{"compound": "gas-phase reaction WCl5 + H2O2 → W(OOH)Cl4 + HCl", "method": "ωB97X-D3(BJ)", "W–O internuclear separation for the new bond in the first-listed product [Å]": 1.91, "Mayer bond index for the W-O bond formed in the first product": 1.36, "Hirshfeld charge of W in the first product [e]": 0.54, "interatomic distance R(H-Cl) of the newly created bond in the second product [Å]": 1.28, "Mayer bond order of the new H-Cl bond in the second product": 0.99}
{"compound": "elemental silicon (Si)", "system": "Ti interstitial defect (Ti_i), charge 0, spin 1, about C3v symmetry, nucleus: Si with 4 Si at 2.35 to 2.42 Å and 1 Ti at 2.75 Å, 2.75 Å from the atom with the most spin, mean of 3 alike", "method": "r2SCAN on HSE06 geometries", "remark": "the ground state is unsure; the isotropic part lacks core polarization", "isotropic hyperfine interaction with the ²⁹Si nucleus [MHz]": -3.38, "²⁹Si dipolar hyperfine coupling T (A∥ = a_iso + 2T) [MHz]": -5.40}
{"compound": "amorphous SnO2 network", "system": "reaction Sn-O + NH3 → Sn-NH2 + H-O of one molecule with one Sn-O bond, reactant geometry, molecule beside one Sn–O bond (2.01 Å) picked for low saddle-point energy, attacked Sn bound to 6 O, leaving O shared by 3 Sn, angles of 132° and 138° with this bond", "method": "r2SCAN+rVV10", "remark": "a learned potential made the glass; other bonds change too", "Sn(attacked)–O(leaving) distance [Å]": 1.98, "d(Sn–N) between the attacked atom and the N from the molecule [Å]": 3.49, "interatomic distance between the reacting molecule's N and the migrating H [Å]": 1.02, "internuclear distance r from the migrating H to the leaving-group O [Å]": 2.73}
{"compound": "initially bare RuAl(110), after adsorbing 12.0 Cl per nm²", "system": "1.00 nm² cell", "method": "r2SCAN+rVV10", "remark": "a rebuilt layer, which a real surface needn't reach; r2SCAN+rVV10's magnetism here may be an artefact; this method missed its lab check on level shifts", "WF [eV]": 5.41, "ΔΦ relative to the unmodified surface [eV]": 0.58}
{"compound": "α-cristobalite SiO2(101) with a single-silanol density of 4.9 nm⁻²", "system": "band of the skeletal bend at CH bonded to two C and Hf (the lower in wavenumber of 2 such; 2 modes per cell) at the reacting site before the step O-Hf(C5H5)(OH)2* + H2O → O-Hf(OH)3* + CpH (earlier: HfCp(NMe2)3 binds at O-H and loses NMe2 as HNMe2, then H2O replaces the grafted group's NMe2 with OH, releasing HNMe2 (twice)), A_cell = 1.6 nm²", "method": "r2SCAN+rVV10", "remark": "such values missed their lab check in r2SCAN+rVV10", "intensity-weighted centroid of the harmonic frequencies [1/cm]": 632, "harmonic frequency of the deuterated isotopologue (D replacing H) [1/cm]": 551}
{"compound": "H3PO4 cleavage of the Si-O bond in Si(CH2OH)(OH)2-OSiH3, a cluster model of a low-k film or silane monolayer, in aqueous solution", "system": "associative pathway, 3 additional explicit waters, etchant concentration 1 mol/L", "method": "PBE0-D3(BJ)/SMD//B3LYP-D4", "remark": "this method missed its lab check", "Gibbs free energy barrier at 25 °C (largest rise from the reactants or any preceding minimum) [kJ mol⁻¹]": 59.7, "common logarithm of the transition-state theory (TST) rate per bond per second in 1 molar etchant at 25 °C": 2.3}
{"compound": "Zn on Al's site near the interface of amorphous Al2O3 on amorphous InGaZnO4", "system": "0.0 Å into the amorphous InGaZnO4 from interface 1, at a site bonded to 5 O", "method": "r2SCAN", "remark": "one site in one model; a metastable level in HSE06; the glass itself may hold the carrier; the same calculation in HSE06 missed its lab check", "E_t − E_v (0/-1), a-InGaZnO4 [eV]": 0.62}
{"compound": "the aqueous cleavage of the Si-Cl bond of Si(SiH3)3-Cl (a cluster model of silicon after a halogen's etch) by water", "system": "2 further explicit waters, in pure water, associative path", "method": "ωB97M-V/C-PCM//B3LYP-D4", "remark": "this method missed its lab check; no saddle was found, so a constrained structure stands in for it", "Gibbs free energy of the first transition state (Si-O bond formation) relative to the separated reactants at 25 °C [kJ mol⁻¹]": 29.0}
{"compound": "a-In-Zn-O (cation ratio In:Zn = 1:1)", "system": "Zn atom (neighbours O at 1.99, 2.00 and 2.06 Å; H at 1.66 Å; nearest metal Zn at 2.91 Å; 1.66 Å from the defect) at an O vacancy with one H 2.2 Å away (charge -1; as H on metal; the missing O was bonded to 2 In and 1 Zn; the metals nearest to the vacant site are Zn at 1.7 Å, In at 1.7 Å, In at 1.9 Å, Zn at 3.1 Å and Zn at 3.5 Å)", "method": "HSE06 ΔSCF on r2SCAN geometries", "remark": "not checked against measurements; a learned potential made the glass; it may ionize in a larger cell; metals trap two of the electrons, and in HSE06 such forms are almost never as stable as charge +1; without the cell's charged background, about 0.2 eV higher per unit of positive charge", "core-electron binding energy shift ΔCEBE of Zn 2p from the Zn mean in the defect-free film [eV]": -0.45}
{"compound": "amorphous In-Zn oxide (In:Zn = 5:1)", "system": "In atom (bonded to 6 O at 2.10 to 2.49 Å), defect-free, quenched sample 3", "method": "HSE06 on r2SCAN geometries", "remark": "such values missed their lab check, which had only other elements; a learned potential made the glass", "¹¹⁵In quadrupolar coupling constant C_Q [MHz]": 336}
{"compound": "H2(ads) → 2 H(ads) on Rh(111) with 11.9 preadsorbed F atoms per nm²", "system": "lateral cell area: 1.01 nm²", "method": "r2SCAN+rVV10//rev-vdW-DF2", "remark": "the same calculation in rev-vdW-DF2 missed its lab check on clean surfaces' barriers; the saddle has no imaginary mode on a rigid slab; the saddle is mainly another motion than the bond's breaking; the slab's lower magnetic state isn't used", "transition-state energy relative to the adsorbed reactant [eV]": 0.70, "reverse activation energy relative to the separately adsorbed products [eV]": 0.14, "saddle-point energy with respect to the gaseous reactant [eV]": 0.26, "ΔE_a,app (covered − clean), with gas-phase reference states [eV]": 0.91}
{"compound": "Si-H bond cleavage of cluster SiH(GeH3)2-H (SiGe model) by H2O(aq) helped by NH3", "system": "associative pathway, 3 additional explicit waters, etchant concentration 1 mol/L", "method": "LC-ωPBE-D3(BJ)/SMD//B3LYP-D4", "remark": "this method missed its lab check; rough, as its top isn't a saddle", "Gibbs free energy barrier at 25 °C (largest rise from the reactants or any preceding minimum) [kJ mol⁻¹]": 102.6, "common logarithm of the transition-state theory (TST) rate per bond per second in 1 molar etchant at 25 °C": -5.2}